Computed values

PbGe3C2 (space group P3m1), constrained to the SnGe3C2 lattice | r2SCAN | calculated bandgap energy 0.00 eV
intermetallic Pd3Al (space group Fm-3m) | HSE06 (remark: doubtful: it includes the strain energy of another functional's geometry) | ΔEf -0.75 eV atom⁻¹
Rb2HfCl4Br2 (space group C2/m) | PBEsol | ΔEf -1.96 eV atom⁻¹
intermetallic Pt7In (space group Fm-3m), constrained to the Hg7In lattice | MS1 | calculated bandgap energy 0.00 eV